defect complex of an O vacancy and 2 N substituted for 2 adjoining O in the vicinity of the a-SiO2–a-InGaZnO4 interface (structural model 2), 1.2 angstroms inside the InGaZnO4 (amorphous) from interface 1; TASK (remark: one site in one model; one charge is only metastable; the glass itself may hold the carrier; includes a wider rearrangement of the stack; the same calculation in HSE06 missed its lab check); Fermi level above the amorphous InGaZnO4 VBM at which charge states +3 and +2 have equal formation energy: -0.28 eV; Fermi level above the amorphous InGaZnO4 VBM at which charge states +3 and +1 have equal formation energy: -0.41 eV; Fermi level above the amorphous InGaZnO4 VBM at which charge states +2 and +1 have equal formation energy: -0.54 eV
an O vacancy with added H near the interface of amorphous Al2O3 on amorphous InGaZnO4, 6.6 Å into the amorphous InGaZnO4 from interface 2; HSE06 (remark: one site in one model; the glass itself may hold the carrier; the passivant doesn't stay bonded at the defect; includes a wider rearrangement of the stack; this method missed its lab check); Fermi level above the amorphous InGaZnO4 VBM at which charge states +3 and +1 have equal formation energy: 2.60 eV